Within r2SCAN on r2SCAN+rVV10 geometries, a surface Al atom (bonded to 3 O, and to N of the adsorbate; 0.2 Å below the adsorbate-free surface's top heavy atom) beside intact adsorbed NH3 on clean amorphous Al₂O₃ surface (surface coverage 0.90 nm⁻²) (remark: one small patch, and a learned potential made the glass) is found to have an atoms-in-molecules (AIM) charge on Al in the ground state of 2.46 e and a Bader charge of Al with the core hole (hole charge included) of 2.92 e.
Within r²SCAN, vanadium substituting for Al in rhombohedral lanthanum aluminate (R3̄c, no. 167) (charge +2, atom: Al with 6 O at 1.87 to 1.98 Å, 3.8 Å from the defect) is found to have a QTAIM atomic charge of Al in the ground state of 2.52 e and a shift in the QTAIM atomic charge of Al from its value in the defect-free crystal of 0.00 e.
A pair made of Sc substituting for Al and C substituting for N (ScAl–CN) in w-aluminum nitride (q = +3) was studied in r²SCAN, where its Bader charge of one Al atom 3.9 Å from the defect center equals 2.40 e, its Bader charge of one N atom 4.8 Å from the defect center equals -2.43 e and its Bader charge of one Al atom 5.3 Å from the defect center equals 2.38 e.
A surface Al atom (bonded to 8 Al, and to 2 O of the adsorbate; 0.2 Å above the adsorbate-free surface's top heavy atom) beside reacted dicobalt hexacarbonyl tert-butylacetylene (rearranged) on bare Al(111) surface (surface coverage 0.91 nm⁻²) was studied in r2SCAN on r2SCAN+rVV10 geometries (remark: other products may be lower), where its atoms-in-molecules (AIM) charge on Al in the ground state equals 1.03 e and its Bader charge of Al with the core hole (hole charge included) equals 0.15 e.